{"formula": "α-quartz SiO2(0001) with 9.7 geminal silanols per nm²", "case": "etch step (*O)2SiF2 + HF(g) + MeOH(g) → (*O)SiF3 + *OH + CH3OH(g) (HF breaking the Si-O back bond, with MeOH as the proton's relay), 1.44 nm² cell", "xc": "transition-state theory on HSE06-D3(BJ)//r2SCAN+rVV10", "remark": "r2SCAN+rVV10 missed its lab check on barriers; a higher saddle may lie on the way; a lower path may exist", "log10 of the rate constant of crossing the barrier in s⁻¹ (from the adsorbed state, 25 °C)": -18.3, "log10 of the rate constant of crossing the barrier in s⁻¹ (from the adsorbed state, 250 °C)": -5.6, "log10 of the rate constant of crossing the barrier in s⁻¹ (from the adsorbed state, 600 °C)": 1.1}